{"formula": "monoclinic ordered InSn0.5Ge0.5Se2", "sg": "P2/m", "xc": "r2SCAN", "mean distance from the Se site to its 6 nearest neighbours [Å]": 2.924}